Ca3BSbO3 (space group P6_3/mmc); MACE-MPA-0+D3(BJ) (machine-learned potential); shear modulus (Hill average) 41.48 GPa; Young's modulus (Hill average) 103.3 GPa; elastic constant C11 141.8 GPa; elastic constant C12 44.24 GPa; elastic constant C13 31.12 GPa; elastic constant C33 116.3 GPa
OsAu5 (space group Cmmm); MACE-MPA-0 (machine-learned potential); shear modulus (Hill average) 31.32 GPa; Young's modulus (Hill average) 87.99 GPa; Poisson's ratio (Hill average) 0.405; longitudinal speed of sound in a polycrystal 3.233 km/s; transverse speed of sound in a polycrystal 1.293 km/s; elastic Debye temperature 168.4 K